{"formula": "Ba,Mo co-doped antipolar orthorhombic Pbca ZrO2 with 3.12% Ba and 3.12% Mo on the cation sites", "case": "zero pressure, one Zr30BaMoO64 SQS", "xc": "r²SCAN+rVV10", "effective coordination number (ECN) of Ba": 7.0, "average bond length of Ba [Å]": 2.512, "effective coordination number (ECN) of Zr": 6.7, "average bond length of Zr [Å]": 2.149, "effective coordination number (ECN) of Mo": 6.2, "average bond length of Mo [Å]": 1.972}
{"formula": "3C-SiC (F-43m) with Ti on 3.12% of the C sites (1.5×10²¹ cm⁻³)", "case": "periodic array of neutral dopants, at the undoped r2SCAN lattice, site symmetry 3m, no spin-orbit coupling", "xc": "TASK on r²SCAN geometries", "remark": "not checked against measurements", "number of delocalized host-band carriers per dopant atom": 0.00}
{"formula": "polar orthorhombic (Pca21) HfO2 with Ti on 12.5% of the cation sites", "case": "(001) film at +2% biaxial strain, one quasi-random Hf28Ti4O64 cell, uniform polarization reversal with oxygen crossing the cation planes, through Pbcm", "xc": "DFT (PBEsol)", "remark": "not checked against measurements", "switching barrier E_b [meV per formula unit]": 156.5, "E_reversed − E_initial (dopants fixed in place) [meV per formula unit]": 0.5, "spontaneous polarization P_s (half the switched charge along c) [μC cm⁻²]": 78.4}
{"formula": "bixbyite In2O3", "sg": "Ia-3", "case": "P on O's site, charge +3, P relaxed off the site, like an interstitial beside a vacancy", "xc": "DFT (r2SCAN)", "on-site force constant of P along the softest direction [eV/Å²]": 16.3, "P self-force constant in the principal direction of intermediate stiffness [eV/Å²]": 25.3, "largest eigenvalue of the on-site force-constant matrix of P [eV/Å²]": 32.5}
{"formula": "amorphous In-Ga-Zn oxide (In:Ga:Zn = 5:1:3)", "case": "In atom (bonded to 6 O at 2.10 to 2.48 Å), defect-free, quenched sample 6", "xc": "LAK on r²SCAN geometries", "remark": "such values missed their lab check, which had only other elements; a learned potential made the glass", "C_Q(¹¹⁵In) [MHz]": -127}
{"formula": "gaseous SiF3(NEt2)", "case": "name: (diethylamino)trifluorosilane", "xc": "binary-encounter-Bethe (BEB) theory on G0W0 levels//ωB97X-D3(BJ)", "remark": "not checked against measurements", "k_ion (Maxwellian electrons, k_BT = 2 eV) [m³/s]": 2.2e-16, "k_ion (Maxwellian electrons, k_BT = 3 eV) [m³/s]": 2.1e-15, "k_ion (Maxwellian electrons, k_BT = 5 eV) [m³/s]": 1.7e-14, "k_ion (Maxwellian electrons, k_BT = 10 eV) [m³/s]": 1e-13}
{"formula": "AlN (P63mc) with S on 1.39% of the N sites (6.7×10²⁰ cm⁻³)", "case": "periodic array of neutral dopants, at the undoped r2SCAN lattice, site symmetry m, no spin-orbit coupling", "xc": "DFT (r2SCAN)", "remark": "not checked against measurements", "calculated E_C − E_V of the undoped host [eV]": 4.882}
{"formula": "(001)-oriented polar orthorhombic Hf0.5Zr0.5O2 (space group Pca2_1) between short-circuited titanium-terminated TiN(111) electrodes", "case": "8 cation planes thick, ordered alloy, rock-salt TiN strained to fit the film, abrupt single-domain model, polarization counted from cubic fluorite, with 1 O removed for each outermost cation at its top interface, at the bottom electrode", "xc": "TASK on r²SCAN+rVV10 geometries", "remark": "the same calculation in r2SCAN+rVV10 missed its lab check; a band edge is near the Fermi level in r2SCAN+rVV10, so carriers may spill into the film; electrons in the film probably pin an interface's barrier; includes any change in the interface's bonding", "switching-induced shift of the electron injection barrier (P away from minus toward the electrode) [eV]": 0.49}
{"formula": "third intermediate in the aqueous cleavage of the Si-N bond of Si(OH)2F-NHSiH3 (a cluster model of silicon nitride) by OH⁻ with N(CH3)4⁺", "case": "3 further explicit waters, etchant at 1 mol/L, its parts already together, associative path; at this point: adduct", "xc": "ωB97M-V/SMD//B3LYP-D4", "Si–N(leaving group) Wiberg bond index": 0.33, "intrinsic atomic orbital (IAO) charge on the Si center [e]": 1.85, "intrinsic atomic orbital (IAO) charge of the departing nitrogen [e]": -0.94}
{"formula": "HfO2 in the amorphous state", "case": "reaction Hf-O + H2S → Hf-SH + H-O of one molecule with one Hf-O bond, initial state with the molecule next to one 2.12 Å bond chosen for a low-lying saddle point, target Hf bound to 7 O, departing O bound to 3 Hf at 103° and 141° from the bond", "xc": "r²SCAN+rVV10", "remark": "a learned potential made the glass; other bonds change too", "r(Hf_attacked–O_leaving) [Å]": 2.19, "r(Hf_attacked–S_molecule) [Å]": 2.66, "separation between the incoming molecule's S and the transferred H [Å]": 1.37, "r(leaving O···transferred H) [Å]": 3.95}
{"formula": "CH3CHOH* on cod-precovered Ru(0001) (1.3 cod/nm²)", "case": "1.59 nm² cell, cod: 1,5-cyclooctadiene", "xc": "rev-vdW-DF2", "remark": "this method missed its lab check on clean surfaces; the clean surface's cell may differ in width", "shift in adsorption energy vs. the clean surface (positive if weaker) [eV]": 0.21}
{"formula": "CuBr(s)", "sg": "F-43m", "case": "etch reaction CuBr(s) + 2 CO(g) → CuBr(CO)2(g)", "xc": "rev-vdW-DF2//r²SCAN+rVV10", "remark": "only r2SCAN+rVV10 has a lab check's verdict", "overall ΔE per removed atom [eV]": -0.31}
{"formula": "(001)-oriented ferroelectric BaTiO3 film (P4mm) sandwiched between short-circuited VN(001) electrodes", "case": "16 cation planes thick, ending in TiO2 below and BaO above, rock-salt VN strained to fit the film, abrupt single-domain model, polarized away from the top interface, planes counted from the interface that the polarization points away from", "xc": "r²SCAN+rVV10", "remark": "not checked against measurements", "cation ⟨q_Bader⟩ in cation layer 7 [e]": 1.56, "cation ⟨q_Bader⟩ in cation layer 8 [e]": 2.28, "cation ⟨q_Bader⟩ in cation layer 9 [e]": 1.56, "cation ⟨q_Bader⟩ in cation layer 10 [e]": 2.28, "cation ⟨q_Bader⟩ in cation layer 11 [e]": 1.56, "cation ⟨q_Bader⟩ in cation layer 12 [e]": 2.28}
{"formula": "gallium zinc oxide (amorphous, 1 Ga per 1 Zn)", "case": "Zn atom (neighbours O at 1.89, 1.95, 1.99 and 2.06 Å; nearest metal Ga at 2.82 Å), quenched structure 8, no defects", "xc": "DFT (r2SCAN)", "remark": "not checked against measurements; a learned potential made the glass", "initial-state Zn 1s core-level binding energy shift relative to the Zn average in the defect-free film [eV]": 0.04}
{"formula": "rhombohedral ZnInGaO4 (indium gallium zinc oxide)", "sg": "R3m", "case": "vacancy on the O sublattice, ordered structural model, O site with 3 Ga and 1 Zn nearest neighbors, q = +2", "xc": "r²SCAN + T-matrix", "remark": "not checked against measurements; the defect's scattering is probably a little low; a charged defect's resonance can depend on the cell's size; the change in the bonds probably reaches beyond the atoms calculated; the real, disordered material conducts heat much less well; a lower structure may have been missed; this charge state may not be the stable one", "lowest-lying phonon scattering resonance frequency, phase-shift derived, sharp or broad [THz]": 2.6}
{"formula": "bare WC(0001), ending in W", "case": "ordered monolayer of the amine C4H11N (R-NH2 → RNH2*, R = butyl), coverage 3.9 molecules nm⁻², 2 per surface cell", "xc": "rev-vdW-DF2", "remark": "this kind of calculation missed its lab check; such tilts were far too large", "tail tilt ⟨θ⟩ from the surface normal [deg]": 47.5}
{"formula": "interstitial hydrogen near the interface between amorphous HfO2 and monolayer WS2", "case": "depth of 5.6 Å in amorphous HfO2 from interface 2, 1 O neighbor(s) in charge state +1, 3 Hf neighbor(s) in charge state -1", "xc": "HSE06+D3(BJ)", "remark": "one site in one model; one charge is only metastable; the H stays a proton, with its electrons on the stack's own atoms; its depth differs with its charge; this method missed its lab check; includes rebonding", "optical charge transition level from 0 to +1 with respect to the VBM of single-layer WS2, positive upward [eV]": 1.74, "structural relaxation energy after vertical charging, q = 0 to q = +1 [eV]": 2.79, "mass-weighted displacement ΔQ between charge states +1 and 0 [amu^½ Å]": 9.5}
{"formula": "Bi-substituted Si3Ge (P-4m2, 0.521% of Si atoms replaced, dopant density 1.9×10²⁰ cm⁻³)", "case": "long-range-ordered alloy, q = 0 dopant with periodic images, nearest neighbors 2 Si and 2 Ge, r2SCAN lattice of the undoped host, site point group mm2, no SOC", "xc": "TASK on r²SCAN geometries", "remark": "the same calculation in HSE06 missed its lab check; another form is close in energy, and other methods may prefer it; the sampled k-points may miss some valleys", "m*_e,opt of the undoped host at matched carrier density with jellium compensation [m0]": 0.445, "unscreened plasma energy ħω_p of the undoped host at the same electron density in jellium [eV]": 0.764}
{"formula": "saddle point for the gas-phase WO2ClF + HF → WO2F2 + HCl protonolysis reaction", "case": "singlet reaction channel", "xc": "ωB97X-D3(BJ)", "W···Cl separation in the bond undergoing cleavage [Å]": 2.58, "W-Cl Mayer bond order (breaking bond)": 0.51, "H···F separation in the bond undergoing cleavage [Å]": 1.24, "H-F Mayer bond order (breaking bond)": 0.34, "incipient W–F bond distance [Å]": 2.04, "BO_Mayer(W–F) of the forming bond": 0.56}
{"formula": "gas-phase abstraction Rh(EtCp)(cod) + OH → Rh(cyclo[C(CHCH3)CHCHCHCH])(cod) + H2O", "case": "cod: 1,5-cyclooctadiene", "xc": "ωB97M-V//ωB97X-D3(BJ)", "quantum tunnelling correction factor at 100 °C from the Eckart model for the highest transition state": 1, "quantum tunnelling correction factor at 200 °C from the Eckart model for the highest transition state": 1, "quantum tunnelling correction factor at 300 °C from the Eckart model for the highest transition state": 1, "quantum tunnelling correction factor at 400 °C from the Eckart model for the highest transition state": 1}
{"formula": "alpha-quartz germanium oxide", "case": "potassium in an interstitial position, ground-state configuration along the migration path", "xc": "hybrid DFT (HSE06)", "remark": "not checked against measurements", "lowest eigenvalue of the elastic dipole tensor in charge state +1, with the Fermi level at the VBM (positive for lattice expansion) [eV]": 2.1, "intermediate principal value of the elastic dipole tensor (positive = expansive) for charge state +1, Fermi level at the VBM [eV]": 4.4, "P_max(q = +1, E_F = E_VBM), largest eigenvalue of the elastic dipole tensor (positive = expansion) [eV]": 12.1}
{"formula": "16-formula-unit rock-salt MgO supercell with 1 Al_Mg and 1 N_O", "case": "most stable configuration found, cell and ions fully relaxed, I4mm symmetry", "xc": "r²SCAN+rVV10", "remark": "not checked against measurements", "N-projected weight of the valence band edge": 0.58, "O-projected weight of the valence band edge": 0.33, "Mg-projected weight of the valence band edge": 0.09, "O weight at the conduction band minimum (CBM)": 0.48, "Mg weight at the conduction band minimum (CBM)": 0.43, "Al weight at the conduction band minimum (CBM)": 0.06}
{"formula": "free-standing ZrO2 slab (parent phase: tetragonal P42/nmc, orientation: (101), cation layers: 6)", "case": "bare, 1 Nb_Zr + 1 N_O per 45 Å² cell in the first subsurface cation layer, hkl on a = 3.6, b = 3.6, c = 5.2 Å", "xc": "r²SCAN+rVV10", "remark": "not checked against measurements", "ECN_av(Nb)": 4.3, "average Nb bond length [Å]": 1.949, "average net Bader charge per Nb atom [e]": 2.72, "mean number of cations bound to N": 4, "average N bond length [Å]": 2.170, "average net Bader charge per N atom [e]": -1.54}
{"formula": "bare TiN(100)", "case": "N atom (in C10H24N3W; bonded to C and W, and to Ti of the surface) of the adsorbed product of the step W(NtBu)2(NMe2)2 → W(NtBu)2(NMe2)* + NMe2*, coverage 0.86 per nm²", "xc": "r²SCAN+rVV10", "remark": "the product may have lower forms", "internuclear distance of the nitrogen-carbon bond [Å]": 1.47, "internuclear distance of the nitrogen-tungsten bond [Å]": 1.87, "adsorbate–surface N–Ti bond length [Å]": 2.16, "height relative to the topmost heavy atom of the surface before adsorption [Å]": 2.2}